DFT results

monoclinic Si4SnGe3 (P2_1/m) was studied in GGA-PBEsol, where its excess enthalpy over a mechanical mixture of R-3m SiSn and R-3m SiGe equals 17.39 meV atom⁻¹.